Computed values

* reaction Zn(iPr-amd)(C2H5)* → Zn(C2H5)* + iPr-amd* on Co(0001), iPr-amd: N,N'-diisopropylacetamidinate: harmonic transition-state theory on rev-vdW-DF2 (remark: this method missed its lab check on barriers) log10 of the forward rate constant in s⁻¹ (200 °C) 11.2, log10 of the forward rate constant in s⁻¹ (300 °C) 11.3, log10 of the forward rate constant in s⁻¹ (400 °C) 11.4, log10 of the backward rate constant in s⁻¹ (300 °C, per site at unit coverages) 7.1, log10 of the reaction probability per collision from the gas (300 °C) 0.0
* reaction MoO$_2$Br$_2$* + B* → MoO$_2$Br* + BBr* on Mo(110) precovered with 23.2 B per nm², lateral cell area: 1.12 nm²: harmonic transition-state theory on RPBE//rev-vdW-DF2 (remark: only an estimate, as no saddle converged; may be too fast, as any rise to the separated fragments isn't counted) log10 of the forward rate constant in s⁻¹ (200 °C, per site at unit coverages) 4.4, log10 of the forward rate constant in s⁻¹ (300 °C, per site at unit coverages) 5.6, log10 of the forward rate constant in s⁻¹ (400 °C, per site at unit coverages) 6.5
* Langmuir–Hinshelwood step cyclo[C(CH$_2$CH$_3$)CCHCHCH](a) + O(a) → cyclo[C(CHCH$_3$)CCHCHCH](a) + OH(a) over Ru(10$\bar{1}$5): harmonic transition-state theory on optB88-vdW//rev-vdW-DF2 (remark: the same calculation in rev-vdW-DF2 missed its lab check on barriers) log10 of the forward rate constant in s⁻¹ (200 °C, per site at unit coverages) 0.3, log10 of the forward rate constant in s⁻¹ (300 °C, per site at unit coverages) 2.5, log10 of the forward rate constant in s⁻¹ (400 °C, per site at unit coverages) 4.1, log10 of the backward rate constant in s⁻¹ (300 °C, per site at unit coverages) 3.1
* reaction RhCp(CO)2* + O* → RhCp(CO)* + CO2* on Rh(111) precovered with 5.1 O per nm², lateral cell area: 1.57 nm²: harmonic transition-state theory on r²SCAN+rVV10//rev-vdW-DF2 (remark: the same calculation in rev-vdW-DF2 missed its lab check on clean surfaces' barriers; the barrier may be too high, as the path starts above the reactants' lowest state; the slab's lower magnetic state isn't used; may be too fast, as any rise to the separated fragments isn't counted) log10 of the forward rate constant in s⁻¹ (200 °C, per site at unit coverages) -2.2, log10 of the forward rate constant in s⁻¹ (300 °C, per site at unit coverages) 0.5, log10 of the forward rate constant in s⁻¹ (400 °C, per site at unit coverages) 2.4
* decomposition of surface-bound CH$_2$NH$_2$ to surface-bound CH$_2$NH and hydrogen adatom on W(110): harmonic transition-state theory on RPBE//rev-vdW-DF2 log10 of the forward rate constant in s⁻¹ (200 °C) 3.7, log10 of the forward rate constant in s⁻¹ (300 °C) 5.3, log10 of the forward rate constant in s⁻¹ (400 °C) 6.5, log10 of the backward rate constant in s⁻¹ (300 °C, per site at unit coverages) -2.9
* reaction Ir(acac)(CO)2* → Ir(CH3C(O)CC(CH3)O)(CO)2* + H* on Ir(111) precovered with 5.0 O per nm², 1.61 nm² cell, acac: acetylacetonate: harmonic transition-state theory on RPBE//rev-vdW-DF2 log10 of the forward rate constant in s⁻¹ (200 °C) -6.1, log10 of the forward rate constant in s⁻¹ (300 °C) -2.9, log10 of the forward rate constant in s⁻¹ (400 °C) -0.6, log10 of the backward rate constant in s⁻¹ (300 °C, per site at unit coverages) -2.3, log10 of the reaction probability per collision from the gas (300 °C, if the layer doesn't block it) -19.3
* cyclo[CH$_2$CH$_2$CHCHCH$_2$CHCHCH]* + * → cyclo[CCH$_2$CH$_2$CHCHCHCH$_2$CH]* + H* on IrAl(110) (Al/Ir-terminated): harmonic transition-state theory on optB88-vdW//rev-vdW-DF2 (remark: the same calculation in rev-vdW-DF2 missed its lab check on barriers) log10 of the forward rate constant in s⁻¹ (200 °C) 8.4, log10 of the forward rate constant in s⁻¹ (300 °C) 9.2, log10 of the forward rate constant in s⁻¹ (400 °C) 9.7, log10 of the backward rate constant in s⁻¹ (300 °C, per site at unit coverages) 6.1
* reaction Ru(chd)(CO)* → Ru(CO)* + chd* on Ru/Si-terminated CsCl-type RuSi(110), chd: 1,3-cyclohexadiene: harmonic transition-state theory on rev-vdW-DF2 (remark: this method missed its lab check on barriers; the path may rise further; only an estimate, as no saddle converged) log10 of the forward rate constant in s⁻¹ (200 °C) -4.0, log10 of the forward rate constant in s⁻¹ (300 °C) -1.1, log10 of the forward rate constant in s⁻¹ (400 °C) 1.0, log10 of the backward rate constant in s⁻¹ (300 °C, per site at unit coverages) 7.2
* CH$_3$CH$_2$CH$_3$* → CH$_3$CHCH$_3$* + H* on the Si/Ti-terminated C54-TiSi$_2$(131) surface (lattice parameters a < b < c): harmonic transition-state theory on RPBE//rev-vdW-DF2 log10 of the forward rate constant in s⁻¹ (200 °C) 1.5, log10 of the forward rate constant in s⁻¹ (300 °C) 3.4, log10 of the forward rate constant in s⁻¹ (400 °C) 4.7, log10 of the backward rate constant in s⁻¹ (300 °C, per site at unit coverages) 8.9, log10 of the reaction probability per collision from the gas (300 °C) -12.4
* elementary step C$_2$H$_5$* → CH$_3$* + CH$_2$* over the Si termination of hexagonal MoSi$_2$(10$\bar{1}$1): harmonic transition-state theory on r²SCAN+rVV10//rev-vdW-DF2 (remark: the same calculation in rev-vdW-DF2 missed its lab check on barriers) log10 of the forward rate constant in s⁻¹ (200 °C) -9.3, log10 of the forward rate constant in s⁻¹ (300 °C) -5.3, log10 of the forward rate constant in s⁻¹ (400 °C) -2.6, log10 of the backward rate constant in s⁻¹ (300 °C, per site at unit coverages) -8.9
* reaction RhCp(CO)2* + H* → Rh(CO)2* + CpH* on Si-terminated MnP-type RhSi(011) (axes b < a < c): harmonic transition-state theory on optB88-vdW//rev-vdW-DF2 (remark: the same calculation in rev-vdW-DF2 missed its lab check on barriers; the path may rise further; a lower path, on which other bonds change too, may exist; only an estimate, as no saddle converged) log10 of the forward rate constant in s⁻¹ (200 °C, per site at unit coverages) 0.7, log10 of the forward rate constant in s⁻¹ (300 °C, per site at unit coverages) 2.8, log10 of the forward rate constant in s⁻¹ (400 °C, per site at unit coverages) 4.2, log10 of the backward rate constant in s⁻¹ (300 °C, per site at unit coverages) -8.1
* the reaction CH3NHCH2CH2* → CH3NHCH2CH* + H* on Ni(111): harmonic transition-state theory on r²SCAN+rVV10//rev-vdW-DF2 (remark: the same calculation in rev-vdW-DF2 missed its lab check on barriers) log10 of the forward rate constant in s⁻¹ (200 °C) 9.7, log10 of the forward rate constant in s⁻¹ (300 °C) 10.3, log10 of the forward rate constant in s⁻¹ (400 °C) 10.7, log10 of the backward rate constant in s⁻¹ (300 °C, per site at unit coverages) 7.5
* Ta(CH3O)4(a) → Ta(CH3O)3(a) + CH3O(a) at the Al-terminated Al3Ta(110) surface: harmonic transition-state theory on rev-vdW-DF2 (remark: this method missed its lab check on barriers) log10 of the forward rate constant in s⁻¹ (200 °C) 3.3, log10 of the forward rate constant in s⁻¹ (300 °C) 5.3, log10 of the forward rate constant in s⁻¹ (400 °C) 6.6, log10 of the backward rate constant in s⁻¹ (300 °C, per site at unit coverages) 8.1
* reaction TiCpCl2* + AlH(CH3)2Cl* → TiHCpCl2* + Al(CH3)2Cl* on Al-terminated Al3Ti(110): harmonic transition-state theory on r²SCAN+rVV10//rev-vdW-DF2 (remark: the same calculation in rev-vdW-DF2 missed its lab check on barriers; may include the slab's own magnetism; a much lower path may exist) log10 of the forward rate constant in s⁻¹ (200 °C, per site at unit coverages) -2.6, log10 of the forward rate constant in s⁻¹ (300 °C, per site at unit coverages) 0.1, log10 of the forward rate constant in s⁻¹ (400 °C, per site at unit coverages) 2.0
* dissociation step *Ti(CH2)(CH3) → *Ti(CH3) + *CH2 on the (100) facet of TiN terminated by both N and Ti: harmonic transition-state theory on RPBE//rev-vdW-DF2 log10 of the forward rate constant in s⁻¹ (200 °C) -10.9, log10 of the forward rate constant in s⁻¹ (300 °C) -6.7, log10 of the forward rate constant in s⁻¹ (400 °C) -3.8, log10 of the backward rate constant in s⁻¹ (300 °C, per site at unit coverages) 11.4
* elementary step SiF$_3$I* → SiF$_3$* + I* on the Si-terminated (011) surface of IrSi (axes b < a < c): harmonic transition-state theory on rev-vdW-DF2 (remark: this method missed its lab check on barriers) log10 of the forward rate constant in s⁻¹ (200 °C) 8.0, log10 of the forward rate constant in s⁻¹ (300 °C) 8.8, log10 of the forward rate constant in s⁻¹ (400 °C) 9.3, log10 of the backward rate constant in s⁻¹ (300 °C, per site at unit coverages) -5.5, log10 of the reaction probability per collision from the gas (300 °C) -4.1
* SiF$_3$I* → SiF$_3$* + I* on the Ni/Si-terminated NiSi(010) surface (lattice parameters b < a < c): harmonic transition-state theory on optB88-vdW//rev-vdW-DF2 (remark: the same calculation in rev-vdW-DF2 missed its lab check on barriers) log10 of the forward rate constant in s⁻¹ (200 °C) 9.3, log10 of the forward rate constant in s⁻¹ (300 °C) 9.8, log10 of the forward rate constant in s⁻¹ (400 °C) 10.2, log10 of the backward rate constant in s⁻¹ (300 °C, per site at unit coverages) -1.0, log10 of the reaction probability per collision from the gas (300 °C) -2.5
* surface reaction Ta(NH$_3$)I$_4$(a) → Ta(NH$_2$)I$_4$(a) + H(a) on the N termination of ε-TaN(10$\bar{1}$1): harmonic transition-state theory on r²SCAN+rVV10//rev-vdW-DF2 (remark: the same calculation in rev-vdW-DF2 missed its lab check on barriers; only an estimate, as no saddle converged; further bonds break past the saddle) log10 of the forward rate constant in s⁻¹ (200 °C) 5.9, log10 of the forward rate constant in s⁻¹ (300 °C) 7.1, log10 of the forward rate constant in s⁻¹ (400 °C) 8.0, log10 of the backward rate constant in s⁻¹ (300 °C, per site at unit coverages) -5.5
* surface dissociation step Al(CH$_3$)$_2$Cl* + * → Al(CH$_3$)$_2$* + Cl* on Al/Sc-terminated Al$_3$Sc(111): harmonic transition-state theory on optB88-vdW//rev-vdW-DF2 (remark: the same calculation in rev-vdW-DF2 missed its lab check on barriers; no saddle, as the path falls straight to the products) log10 of the forward rate constant in s⁻¹ (200 °C) 10.8, log10 of the forward rate constant in s⁻¹ (300 °C) 11.0, log10 of the forward rate constant in s⁻¹ (400 °C) 11.2, log10 of the backward rate constant in s⁻¹ (300 °C, per site at unit coverages) 10.0, log10 of the reaction probability per collision from the gas (300 °C) 0.0
* surface reaction CH$_3$NC(CH$_2$)N_ads → CH$_2$CN_ads + CH$_3$N_ads on RuAl(100), Al termination: harmonic transition-state theory on optB88-vdW//rev-vdW-DF2 (remark: the same calculation in rev-vdW-DF2 missed its lab check on barriers) log10 of the forward rate constant in s⁻¹ (200 °C) 1.0, log10 of the forward rate constant in s⁻¹ (300 °C) 3.2, log10 of the forward rate constant in s⁻¹ (400 °C) 4.8, log10 of the backward rate constant in s⁻¹ (300 °C, per site at unit coverages) 9.2
* CHCHCHCH* → CHCHCH* + CH* on Al-terminated θ-CuAl$_2$(001): harmonic transition-state theory on rev-vdW-DF2 (remark: this method missed its lab check on barriers) log10 of the forward rate constant in s⁻¹ (200 °C) 2.2, log10 of the forward rate constant in s⁻¹ (300 °C) 4.1, log10 of the forward rate constant in s⁻¹ (400 °C) 5.5, log10 of the backward rate constant in s⁻¹ (300 °C, per site at unit coverages) -1.9
* the reaction cyclo[CH2CH2CH2CHCHCH]* → chd* + H* on Al-terminated γ-TiAl(110), chd: 1,3-cyclohexadiene: harmonic transition-state theory on rev-vdW-DF2 (remark: this method missed its lab check on barriers) log10 of the forward rate constant in s⁻¹ (200 °C) 4.0, log10 of the forward rate constant in s⁻¹ (300 °C) 5.6, log10 of the forward rate constant in s⁻¹ (400 °C) 6.8, log10 of the backward rate constant in s⁻¹ (300 °C, per site at unit coverages) 5.5
* the reaction CH3CH* → CH3* + CH* on Ni-terminated δ-Ni2Si(100) (axes b < a < c): harmonic transition-state theory on optB88-vdW//rev-vdW-DF2 (remark: the same calculation in rev-vdW-DF2 missed its lab check on barriers) log10 of the forward rate constant in s⁻¹ (200 °C) -0.2, log10 of the forward rate constant in s⁻¹ (300 °C) 2.2, log10 of the forward rate constant in s⁻¹ (400 °C) 3.8, log10 of the backward rate constant in s⁻¹ (300 °C, per site at unit coverages) 5.2
* surface dissociation step NH$_2$* + * → NH* + H* on Co/Si-terminated CoSi(100): harmonic transition-state theory on RPBE//rev-vdW-DF2 log10 of the forward rate constant in s⁻¹ (200 °C) -2.1, log10 of the forward rate constant in s⁻¹ (300 °C) 0.6, log10 of the forward rate constant in s⁻¹ (400 °C) 2.6, log10 of the backward rate constant in s⁻¹ (300 °C, per site at unit coverages) 6.5